Simulation summary

Within one-shot HSE06 on r2SCAN+rVV10 orbitals and geometries, a free-standing (-111) film of 6 cation layers cut from monoclinic (P21/c) ZrO2 (bare, doped with 2 Gd for Zr and 1 O vacancy per 44 Å² cell, dopants in the second cation layer) (remark: not checked against measurements; includes a move of the O vacancy to the surface) is found to have a solution energy (taking up bixbyite Gd2O3 and giving off monoclinic ZrO2) of 0.166 eV per Gd.
Within r2SCAN+rVV10, a freestanding anatase-phase (I41/amd) TiO$_2$ nanosheet with (101) faces and 6 cation layers (bare 2×1 supercell of 39 Å² with 2 Gd substituting for Ti and 1 O vacancy, dopants in cation layer 2 from the surface) (remark: not checked against measurements) is found to have a solution energy (taking up bixbyite Gd2O3 and giving off rutile TiO2) of 0.734 eV per Gd and a change on doping in the vacuum-level step (face near the dopants minus far face) of -0.49 eV.
a freestanding (010)-oriented Hf$_{0.5}$Zr$_{0.5}$O$_2$ thin film 6 cation layers thick, cut from the ferroelectric orthorhombic Pca2_1 phase (polar axis c, Hf and Zr in alternate planes, 2×1 cell, bare, doped with 2 Gd for Hf and 1 O vacancy per 53 Å² cell, dopants in the outermost cation layer) was studied in one-shot HSE06 on r2SCAN+rVV10 orbitals and geometries (remark: not checked against measurements), where its solution energy (taking up bixbyite Gd2O3 and giving off monoclinic HfO2) equals -0.043 eV per Gd.